1. Cu(acac)2 adsorbed on Al-terminated θ-CuAl2(001) precovered with 21.9 Cu per nm², 1.83 nm² cell, acac: acetylacetonate: rev-vdW-DF2 (remark: the surface itself rearranges; the layer rearranges into a lower form than its reference; an adsorbed state may be short-lived; it may split as it lands; the layer is metastable) q_ads (Bader) -0.85 e, adsorption-induced work function change -0.56 eV, highest adsorbate normal-mode frequency (harmonic approximation) 3062 1/cm
2. (Al, Cl) co-doped rutile TiO₂ with 1 Al replacing Ti and 1 Cl replacing O in 8 formula units, T = 0 K, single domain, strain fixed at the zero-stress geometry, most favorable configuration found, SG Cm, ideal rutile cell axes, a ≤ b: r²SCAN+rVV10 with PBEsol's Born charges and ε∞ (remark: this method missed its lab check; the cell is polar, so this may be a frozen ferroelectric's response; undoped rutile TiO2 comes out much too soft) mean static relative permittivity 63.3, a-axis static dielectric constant 54.7, static εr along b 54.7, zero-frequency relative permittivity for E ∥ c 80.4
3. the gas-phase dissociative ionization e⁻ + AlMe2(NSi2H6) → AlMe(NSi2H6) + CH3⁺ + 2 e⁻: r²SCAN-D4//ωB97X-D3(BJ) (remark: not checked against measurements) thermochemical threshold at 0 K 13.43 eV
4. wurtzite AlN doped with 20.8% B on the cation sites, no applied stress, one SQS realization with cell contents Al₃₈B₁₀N₄₈, uniformly poled (one domain): HSE06 (remark: not checked against measurements) piezoelectric constant e33 1.14 C/m2, piezoelectric constant e31 -0.43 C/m2, piezoelectric constant e15 -0.17 C/m2, substrate-clamped piezoelectric coefficient (e31,f) -0.77 C/m2
5. epitaxial Al₀.₂₅Ga₀.₇₅N on GaN(0001) with no misfit strain relaxation, N atom (bonded to 1 Al at 1.89 Å and 3 Ga at 1.95 Å; 5.1 Å from the defect's centre; 4.2 Å into the Al0.25Ga0.75N from the interface at the N face (000-1) of GaN) at an N vacancy (charge 0; spin moment 1 μB; 0.9 Å into the GaN from the interface at the N face (000-1) of GaN) in a stack: PBEsol ΔSCF on HSE06 geometries (remark: atoms' shifts narrowly missed their lab check; one small model of the interface; the alloy is an ordered stand-in; the mean of any spin-split line; includes this model's interface dipole) ΔEB(N 1s) with respect to the mean EB inside the GaN without the defect -0.09 eV
6. gas-phase dissociation Co(OMe) → Co + OCH3: r²SCAN-D4//ωB97X-D3(BJ) (remark: not checked against measurements; a ground state's spin is unsure) dissociation energy at 0 K 2.91 eV
7. bare NiSi (010) substrate (Pnma axes, b < a, c), O atom (in C5MoO5; bonded to C; one of 5 alike) of reacted Mo(CO)6 (split into C5MoO5 (on Ni and Si) and CO (on Ni)), surface concentration Γ = 0.89 nm⁻²: PBEsol ΔSCF on r²SCAN+rVV10 geometries (remark: its lab check passed, but had no case like this; the thin slab distorts; the surface is metastable, as it has a lower form; other products may be lower; a charge-transfer final state, so the main line may lie higher) binding energy of the O 1s photoemission line (zero at the Fermi level, calibrated using one measured line) 532.80 eV
8. β-Si₃N₄(0001) with 6.0 NH₂ and 6.0 NH per nm², after replacing 6.0 NH₂ per nm² by Br, reaction NH2(surface) + 1/2 Br2(g) → Br(surface) + 1/2 N2(g) + H2(g), surface unit cell of 1.50 nm²: rev-vdW-DF2//r²SCAN+rVV10 (remark: not checked against measurements) average reaction energy from zero to this coverage 0.12 eV
9. the reaction HCOO* → CO2* + H* on Mo(111): RPBE//rev-vdW-DF2 (remark: not checked against measurements) ΔE_rxn (species adsorbed separately) -0.36 eV
10. amorphous SiO₂ with 4.1 OH/nm², tetrakis(dimethylamido)hafnium adsorbed on a full inhibitor layer of acetic acid (bound by AcOH + OH* → C2H3O2* + H2O; 3.4 per nm²), less one molecule per cell,, 1.45 nm² surface unit cell: transition-state theory on optB88-vdW//r²SCAN+rVV10 (remark: not checked against measurements; one patch of a glass that a learned potential made; the slab has a lower form; with estimated vibrations) lg(k_des/s⁻¹), molecular desorption, T = 150 °C 9.6, lg(k_des/s⁻¹), molecular desorption, T = 250 °C 12.0
11. lone Ni atom on a substrate-free pristine 1H-MoSe₂ single layer, at the saddle point for penetration through the sheet: r²SCAN+rVV10 distance from the sheet's mid-plane 0.00 Å, Bader charge of Ni 0.06 e, μ_Ni (Hirshfeld) 0.00 Bohr magnetons, total magnetisation 0 Bohr magnetons, closest Ni–Mo distance 2.25 Å, closest Ni–Se distance 2.52 Å
12. amorphous InGaZnO4, H atom (neighbours Zn at 1.75 Å (which has 3 O), In at 2.01 Å (4 O); nearest O at 2.70 and 2.78 Å) at an O vacancy holding one H (charge +1; as H on metal; the missing O was bonded to 1 In and 2 Zn; nearest metals Zn at 2.0 Å, In at 2.1 Å, Zn at 2.3 Å, Ga at 2.8 Å and Ga at 3.0 Å): HSE06 on r²SCAN geometries (remark: such values missed their lab check, which had only other elements; a learned potential made the glass) ²H NMR quadrupolar coupling parameter C_Q 0.052 MHz, quadrupolar asymmetry 0.15